{"compound": "Al1 Pt2 Zn1", "space_group": "P4/mmm", "method": "r2SCAN", "volume [Å³ per atom]": 14.2}
{"compound": "Mo2 Nb1 O6", "space_group": "P4_2/mnm", "method": "r2SCAN+rVV10", "volume [Å³ per atom]": 11.4}
{"compound": "Sc4Hf3O12", "space_group": "P1", "method": "r2SCAN", "volume [Å³ per atom]": 11.5}
{"compound": "Sc2GaAlS6", "space_group": "R3m", "method": "HSE06+D3", "volume [Å³ per atom]": 20.3}
{"compound": "Ge2 Si1 V1 W4", "space_group": "I4/mcm", "method": "r2SCAN", "volume [Å³ per atom]": 14.4}
{"compound": "MoNi10B3", "space_group": "Fm-3m", "method": "r2SCAN", "volume [Å³ per atom]": 9.9}
{"compound": "Bi1 Cs1 Li2", "space_group": "P-3m1", "method": "r2SCAN+rVV10", "volume [Å³ per atom]": 31.9}
{"compound": "As5 S1 Th3", "space_group": "Pmmn", "method": "r2SCAN", "volume [Å³ per atom]": 24.0}
{"compound": "Ge2 Sc1 Se6 V1", "space_group": "Fdd2", "method": "r2SCAN+rVV10", "volume [Å³ per atom]": 24.1}
{"compound": "N3 Y2 Zr1", "space_group": "P6_3/mmc", "method": "r2SCAN", "volume [Å³ per atom]": 13.7}
{"compound": "Sb2 Te1", "space_group": "R-3m", "method": "r2SCAN+rVV10", "volume [Å³ per atom]": 32.9}
{"compound": "K1 Na1 S2 Se6 Sn2 Sr8", "space_group": "Pmmn", "method": "r2SCAN", "volume [Å³ per atom]": 31.4}
{"compound": "Ga1 O4 Zn3", "space_group": "I-42m", "method": "r2SCAN", "volume [Å³ per atom]": 12.2}
{"compound": "Te3 Ti2", "space_group": "Cm", "method": "PBEsol", "volume [Å³ per atom]": 23.8}
{"compound": "KCaVO4", "space_group": "Pnma", "method": "r2SCAN", "volume [Å³ per atom]": 14.3}
{"compound": "Bi1 La1 O9 W2", "space_group": "P2_1/c", "method": "r2SCAN", "volume [Å³ per atom]": 13.7}